DFT results

With HSE, we obtain for Rb4SeS [R-3m] a calculated minimum direct energy gap of 2.97 eV and a calculated electronic band gap Eg with SOC included of 2.75 eV.
Calculations on Cu3P2Se8 [P-3m1] with r2SCAN+rVV10 yield an atomic volume of 24.0 Å^3/atom.
With r²SCAN, we obtain for Ag2Au4Zn5 [C2/m] a reflectance (λ = 450 nm) of 76 %, a reflectance (λ = 550 nm) of 81 %, a reflectance (λ = 633 nm) of 84 % and a reflectance (λ = 650 nm) of 85 %.
Calculations on Pt3In [I4/mmm] with r²SCAN yield a DOS(EF) (with SOC) of 0.56 per eV per atom.
With r2SCAN+SOC, we obtain for LaPoCl [P4/nmm] a magnitude of the valence-band spin splitting of 0.00 meV, a valence-band spin-splitting constant of 0.00 eV Å, a spin-splitting energy ΔE (CB) of 0.00 meV and a coefficient α of the linear-in-k spin splitting in the conduction band of 0.00 eV Å.
With r²SCAN, we obtain for Y2CoAu [Amm2] a maximum spin moment within an atomic sphere of 1.48 μ_B.
With r2SCAN+U, we obtain for NiCo2AsO6 [R3] an electron band mass of 11.00 mₑ.
With r2SCAN+U, we obtain for Cs2Mg3NpF12 [R-3m] an unsigned on-site spin magnetic moment (Np, w/ SOC) of 2.47 μ_B and a net μ_spin (SOC) of 2.87 μB per formula unit.
Calculations on LiPuBr3 [P2_1/m] with r2SCAN+rVV10 yield an unsigned on-site spin magnetic moment (Pu, w/ SOC) of 5.10 μ_B and a net μ_spin (SOC) of 5.86 μB per formula unit.
With r2SCAN+rVV10, we obtain for AlCl3 [C2/m] a stiffness coefficient c44 of 5.5 GPa, a stiffness coefficient c55 of 5.6 GPa, a stiffness coefficient c66 of 28.8 GPa, a stiffness coefficient c15 of 1.2 GPa, a stiffness coefficient c25 of -1.6 GPa and a stiffness coefficient c35 of -0.3 GPa.
Calculations on Sb-121 Moessbauer spectrometry of BaAcSbTe [R3m] with r2SCAN+rVV10 yield an antimony isomer shift referenced to InSb of 1.19 mm/s, an antimony nuclear quadrupole coupling e²Qq of -1.05 mm/s, a principal component of the electric field gradient at the antimony site of 2.40 ×10²¹ V/m² and an EFG asymmetry parameter η at the Sb site of 0.00.
With r²SCAN, we obtain for SrLaAg4 [Immm] a hyperbolic bandwidth of 0.00 eV and an absorptive part ε2 of the interband dielectric function averaged from 800 to 2500 nm of 31.
Calculations on C12H15ClO3 [P-1] with r2SCAN+rVV10 yield a principal component of the electric field gradient at the chlorine site of 33.9 ×10²¹ V/m², an EFG asymmetry parameter η at the Cl site of 0.01, an unsigned quadrupole coupling constant (QCC) of Cl of 67.1 MHz and a highest-frequency Cl NQR line of 33.5 MHz.
With r²SCAN, we obtain for Nb3Ru4Zn [I4/mmm] a PDOS(EF) of niobium 4d orbitals per eV per atom of Nb of 0.64, a PDOS(EF) of ruthenium 4d orbitals per eV per atom of Ru of 0.32 and a PDOS(EF) of zinc 3d orbitals per eV per atom of Zn of 0.005.
With r2SCAN+rVV10 shifted to the HSE06 gap, we obtain for C13H10Br2N2O [C2/c] an energy at which direct absorption first reaches 1 per micrometre of 4.52 eV, a calculated absorption onset relative to the band gap of 0.20 eV, an energy at which direct absorption first reaches 10 per micrometre of 4.56 eV, a linear absorption coefficient (direct transitions, 589 nm) of 0.00 per μm and a theoretical maximum power conversion efficiency of a 0.5 μm thick solar cell from direct absorption of 0.0 %.
With r2SCAN+rVV10, we obtain for La6SbSe3S2 [C2/m] a Drude plasma frequency of 3.51 eV, a Fermi velocity vF (rms) of 5.09 ×10⁵ m/s, a ρ·λ of 21.7 ×10⁻¹⁶ Ω m², a minimum plasma energy ħω_p of 3.09 eV, a ħω_p (max) of 3.78 eV and a product of resistivity and electron mean free path along the most favourable axis of 18.8 ×10⁻¹⁶ Ω m².